Calculated properties

r²SCAN+SOC gives Si4GeSn3 (P2) (-1.2% uniaxial strain along [001]) a N(E) within ~0.2 eV of E_F of 0.016 states/eV per atom, an E(ε) − E(0) of 0.971 meV per atom and a uniaxial stress σ (positive in tension) of -0.995 GPa.

HSE03 predicts that Ti2CGe MAX phase (P63/mmc) (+0.5% biaxial strain in the (10-10) plane) has a N(E) within ~0.2 eV of E_F of 0.314 states/eV per atom, an E(ε) − E(0) of 0.796 meV per atom and a mean biaxial stress (tension positive) of 1.922 GPa.

r2SCAN meta-GGA predicts that Ca4Ni (Pm-3m, #221) has a N(E) within ~0.2 eV of E_F of 0.682 states/eV per atom, an orientationally averaged unscreened plasma frequency of 3.389 eV and a direction-averaged ρλ of 21.79 10⁻¹⁶ Ω m².

DFT-LDA predicts that ZrAuAg2 (I4/mmm, #139) has a N(E) within ~0.2 eV of E_F of 0.598 states/eV per atom and an average electron speed at the Fermi level of 4.190 10⁵ m/s.

DFT (PBEsol) predicts that SrZrAu2 (P4/mmm, #123) has a N(E) within ~0.2 eV of E_F of 0.930 states/eV per atom, an average electron speed at the Fermi level of 3.297 10⁵ m/s, a VRH shear modulus G of 26.03 GPa, a VRH-averaged elastic modulus E of 70.42 GPa, an elastic tensor component C11 of 97.89 GPa and an elastic tensor component C12 of 77.31 GPa.

mBEEF predicts that TmBi2S4Br (P4/mmm, #123) has a N(E) within ~0.2 eV of E_F of 0.754 states/eV per atom, a spin polarisation near the Fermi level of -82.49 % and a maximum site-projected spin moment of 1.701 μB.

rVV10 gives HfNbPtSe6 (P3m1, #156) a N(E) within ~0.2 eV of E_F of 0.341 states/eV per atom.

TPSS predicts that Sn4MgS5 (R-3m, #166) has a N(E) within ~0.2 eV of E_F of 0.035 states/eV per atom.

rVV10 predicts that Mo2TiTe6 (R-3) has a N(E) within ~0.2 eV of E_F of 0.573 states/eV per atom.

HSE06 hybrid DFT gives Sr2RuGa (R3m, #160) ((0001) plane strained biaxially by -0.75%) a N(E) within ~0.2 eV of E_F of 0.585 states/eV per atom, an average electron speed at the Fermi level of 5.013 10⁵ m/s, an E(ε) − E(0) of 1.197 meV per atom and a mean biaxial stress (tension positive) of -0.917 GPa.

DFT-LDA predicts that VPd2 (Immm, #71) has a N(E) within ~0.2 eV of E_F of 0.843 states/eV per atom and an average electron speed at the Fermi level of 3.966 10⁵ m/s.

r2SCAN meta-GGA predicts that 3R-NbS2 has a N(E) within ~0.2 eV of E_F of 0.922 states/eV per atom and an average electron speed at the Fermi level of 2.186 10⁵ m/s.